Computed values

Q: What does DFT (r2SCAN) give for monoclinic ThAsSe (P2_1/c)?
A: The energy of formation is -1.6 eV/atom.

Q: What does DFT (r2SCAN) give for monoclinic PbLu2TiO6 (P2_1/m)?
A: The density is 7.97 g/cm³, the energy above competing phases is 67 meV/atom and the cohesive energy is 6.46 eV/atom.

Task: estimate the DFT (r2SCAN) result for monoclinic CaAlRuO5 (C2/c).
Answer: calculated band gap 1.1 eV

Q: What does PBE with spin-orbit coupling, by independent particles and with the shift to HSE06's gap, at long wavelengths give for orthorhombic KY2CuS4 (Cmcm) (gap: HSE06, wavelength: 589, thickness: 500)?
A: The long-wave refractive index by independent particles with spin-orbit coupling is 2.45 and the long-wave birefringence by independent particles with spin-orbit coupling is 0.137.